Formula & Space group & Case & Functional & Remark & Result \\
\hline
LuGaO$_3$ & No. 140 & - & MACE-MPA-0 (machine-learned potential) & - & formation energy per atom -2.72 eV atom⁻¹ \\
alpha-beryllium chloride & No. 72 & - & GW (G0W0 from PBE) & - & calculated minimum direct band gap 9.429 eV \\
ordered SnS$_{0.5}$Se$_{1.5}$ & No. 164 & biaxial ε$_∥$ = -3%, (0001) plane & PBE+D3(BJ) & - & V/N 24.0 Å³ per atom \\
Ta$_2$S$_5$ & No. 10 & - & DFT-PBE & - & electronic density of states near the Fermi level (within about 0.2 eV) 0.530 states/eV per atom; relative energy vs. the C2/m polymorph 60.34 meV per atom \\
ordered PdTe$_{0.5}$Se$_{0.5}$S & - & 2D sheet, in-plane strain: +2%, biaxial & DFT-r2SCAN & doubtful: it includes the strain energy of another functional's geometry & ΔE vs. the undeformed cell 13.27 meV per atom \\
CoNiSi$_2$Bi$_2$ & No. 160 & - & DFT (LDA) & - & V/N 17.8 Å³ per atom \\
Si$_2$CGe & No. 160 & +1.5% [0001] uniaxial strain & DFT-PBE & - & V/N 15.3 Å³ per atom \\
Zr$_6$C$_5$N & No. 164 & - & vdW-DF-cx & - & electronic density of states near the Fermi level (within about 0.4 eV) 0.175 states/eV per atom \\